an O vacancy with added H near the interface of amorphous Al2O3 on amorphous InGaZnO4, 0.7 Å into the amorphous InGaZnO4 from interface 2 by r2SCAN meta-GGA (remark: one site in one model; a lower structure may be missing; the passivant doesn't stay bonded at the defect; an unsure charge correction; not checked against measurements) -> DFT reaction energy of passivation against H$_2$ molecules, E$_F$ at mid-gap in amorphous InGaZnO$_4$ (negative values exothermic) -1.66 eV
Si dangling bond (backed by three O) with added H near the interface of SiO2 on Si(110), d$_{int}$ = 4.3 Å (in a-SiO$_2$, from interface #2) by r2SCAN meta-GGA (remark: one site in one model; a lower structure may be missing; the same calculation in HSE06 missed its lab check) -> ΔE$_{rxn}$ for passivation (ref. molecular H$_2$, E$_F$ at Si midgap, neg. = exothermic) -1.76 eV
Al in place of Ga with additional H near the interface of amorphous SiO$_2$ atop amorphous InGaZnO$_4$ in model 2, d$_{int}$ = 2.3 Å (in a-InGaZnO$_4$, from interface #1) by HSE06 hybrid DFT (remark: one site in one model; not checked against measurements) -> DFT reaction energy of passivation against H$_2$ molecules, E$_F$ at mid-gap in amorphous InGaZnO$_4$ (negative values exothermic) -1.82 eV
complex of one oxygen vacancy and one added hydrogen atom near the boundary between an amorphous Al$_2$O$_3$ film and bixbyite-phase In$_2$O$_3$(001), d$_{int}$ = 1.2 Å (in a-Al$_2$O$_3$, from interface #1) by r2SCAN meta-GGA (remark: one site in one model; a lower structure may be missing; the passivant doesn't stay bonded at the defect; includes a wider rearrangement of the stack; its depth differs with its charge; not checked against measurements) -> energy of the passivation reaction (products minus reactants), with the atomic chemical potential set by H$_2$ molecules and E$_F$ at the centre of the gap of bixbyite In$_2$O$_3$ -1.83 eV
Si dangling bond (backed by two Si and one O) with added H near the interface of HfO2/SiO2 on Si(001), bottom interface Si(001)/SiO$_2$, no. 4, 0.5 Å on the Si side by HSE06 hybrid DFT (remark: one site in one model; a lower structure may be missing; this method missed its lab check) -> ΔE$_{rxn}$ for passivation (ref. molecular H$_2$, E$_F$ at Si midgap, neg. = exothermic) -1.37 eV
Ti_In-H complex near the a-HfO$_2$/a-In$_3$GaZn$_2$O$_8$ interface, d$_{int}$ = 3.1 Å (in a-In$_3$GaZn$_2$O$_8$, from interface #1) by HISS (remark: one site in one model; not checked against measurements) -> DFT reaction energy of passivation against H$_2$ molecules, E$_F$ at mid-gap in amorphous In$_3$GaZn$_2$O$_8$ (negative values exothermic) -1.53 eV
an O vacancy with added H near the interface of amorphous Al2O3 on amorphous In3GaZn2O8, 1.3 Å into the amorphous In3GaZn2O8 from interface 1 by HISS (remark: one site in one model; a nearby site is lower; a lower state of another sort isn't counted; a lower structure may be missing; the passivant doesn't stay bonded at the defect; includes a wider rearrangement of the stack; not checked against measurements) -> DFT reaction energy of passivation against H$_2$ molecules, E$_F$ at mid-gap in amorphous In$_3$GaZn$_2$O$_8$ (negative values exothermic) -2.20 eV
O vacancy with 2 added H atoms near the amorphous Al$_2$O$_3$/amorphous InGaZn$_4$O$_7$ interface, d$_{int}$ = 5.2 Å (in a-Al$_2$O$_3$, from interface #1) by r2SCAN meta-GGA (remark: one site in one model; a nearby site is lower; a lower state of another sort isn't counted; includes a wider rearrangement of the stack; a lower structure may be missing; the passivant doesn't stay bonded at the defect; an unsure charge correction; not checked against measurements) -> DFT reaction energy of passivation against H$_2$ molecules, E$_F$ at mid-gap in amorphous InGaZn$_4$O$_7$ (negative values exothermic) -1.58 eV
As dangling bond (backed by one Al, one Ga and one In) with added H near the interface of Al2O3 on As-terminated In0.5Ga0.5As(001), 0.8 Å inside In$_{0.5}$Ga$_{0.5}$As from interface 2, where its bottom As-terminated (001) surface meets Al$_2$O$_3$ by HSE06 hybrid DFT (remark: one site in one model; the defect moves or rebonds away from this site; a lower structure may be missing; not checked against measurements) -> passivation energy ΔE$_{pass}$ w.r.t. molecular H$_2$ at E$_F$ − E$_{VBM}$ = E$_g$/2 in In$_{0.5}$Ga$_{0.5}$As (< 0 if exothermic) -0.05 eV
regular C-C bond with added 2 H near the interface of SiO2 on the polar faces of 4H-SiC (model 4), 1.1 Å deep in 4H-SiC, interface 1, Si-face (0001) 4H-SiC/SiO$_2$ by HISS (remark: one site in one model; the defect moves or rebonds away from this site; not checked against measurements) -> passivation reaction energy referenced to H$_2$ molecules, with the Fermi level at midgap of 4H-SiC (negative = exothermic) -0.32 eV
H-decorated Si dangling-bond defect (two Si-Si back bonds, one Si-O back bond) close to the Si(001)-Al$_2$O$_3$ interface, bottom interface Si(001)/Al$_2$O$_3$, no. 2, 0.6 Å on the Si side by r2SCAN meta-GGA (remark: one site in one model; a lower structure may be missing; the same calculation in HSE06 missed its lab check) -> ΔE$_{rxn}$ for passivation (ref. molecular H$_2$, E$_F$ at Si midgap, neg. = exothermic) -1.09 eV
an N dangling bond (backed by two Si) with added H near the interface of SiO2 on Si3N4 (model 2), 0.9 Å into the amorphous Si3N4 from interface 2 by HSE06 hybrid DFT (remark: one site in one model; a lower structure may be missing; not checked against measurements) -> DFT reaction energy of passivation against H$_2$ molecules, E$_F$ at mid-gap in amorphous Si$_3$N$_4$ (negative values exothermic) -1.39 eV
Si₂N dangling-bond center near the Si(001)–Si$_4$O$_5$N$_2$ interface after H addition, d$_{int}$ = 4.5 Å (in a-Si$_4$O$_5$N$_2$, from interface #2) by HISS (remark: one site in one model; a lower structure may be missing; not checked against measurements) -> ΔE$_{rxn}$ for passivation (ref. molecular H$_2$, E$_F$ at Si midgap, neg. = exothermic) -2.04 eV
an O vacancy with added 2 H near the interface of amorphous Al2O3 on amorphous InGa3Zn2O8, 2.6 Å into the amorphous InGa3Zn2O8 from interface 1 by r2SCAN meta-GGA (remark: one site in one model; includes a wider rearrangement of the stack; a lower structure may be missing; the passivant doesn't stay bonded at the defect; an unsure charge correction; its depth differs with its charge; not checked against measurements) -> DFT reaction energy of passivation against H$_2$ molecules, E$_F$ at mid-gap in amorphous InGa$_3$Zn$_2$O$_8$ (negative values exothermic) -2.55 eV
O vacancy with 2 added H atoms near the amorphous HfO$_2$/amorphous In$_2$O$_3$ interface, d$_{int}$ = 1.3 Å (in a-In$_2$O$_3$, from interface #1) by HISS (remark: one site in one model; a nearby site is lower; a lower state of another sort isn't counted; a lower structure may be missing; the passivant doesn't stay bonded at the defect; not checked against measurements) -> DFT reaction energy of passivation against H$_2$ molecules, E$_F$ at mid-gap in amorphous In$_2$O$_3$ (negative values exothermic) -3.15 eV
Al_Zn-H complex near the a-HfO$_2$/a-InGaZn$_4$O$_7$ interface, d$_{int}$ = 0.1 Å (in a-InGaZn$_4$O$_7$, from interface #1) by r2SCAN meta-GGA (remark: one site in one model; not checked against measurements) -> DFT reaction energy of passivation against H$_2$ molecules, E$_F$ at mid-gap in amorphous InGaZn$_4$O$_7$ (negative values exothermic) -1.44 eV